formula; space group; case; theory; remark; result; experiment
Sc2InGaO6; P-3m1; -; MACE-MPA-0+D3(BJ) (machine-learned potential); -; volume 12.4 Å³ per atom; -
SnSSe; P3m1, No. 156; P3m1 configuration, 40% heteroatomic pairs; PBEsol+D3(BJ); doubtful: it includes the strain energy of another functional's geometry; energy of formation -0.46 eV per atom; -
Li2BaTa2O7; I4/mmm, No. 139; -; DFT (PBEsol); -; static permittivity 49.4; -
Y3ZrFe14B6; P6/mmm; -; DFT (PBE); -; energy of formation -0.30 eV per atom; -
ordered GaAs0.75Sb0.25; Amm2, No. 38; -; PET-MAD-S 1.6+D3(BJ) (machine-learned potential); -; "shear modulus (Hill average) 37.90 GPa; Young's modulus (Hill average) 94.35 GPa; Poisson's ratio (Hill average) 0.245; Vickers hardness (empirical estimate) 5.723 GPa; longitudinal speed of sound in a polycrystal 4.545 km/s; transverse speed of sound in a polycrystal 2.642 km/s"; -
tetragonal HfO2; -; -; mBJ; -; theoretical band gap 6.24 eV; HfO2 (amorphous): band gap = 5.7 eV (electron energy loss spectroscopy)
ordered PtGe0.5Si0.5; P4/mmm, No. 123; P = 4 GPa; PW91; -; "density of states within about 0.2 eV of the Fermi level 0.500 states/eV per atom; mean Fermi velocity 6.464 10⁵ m/s"; -
Cu3NiO4; Pmn2_1, No. 31; -; PBE+U; -; largest spin moment on one atom 1.880 μB; -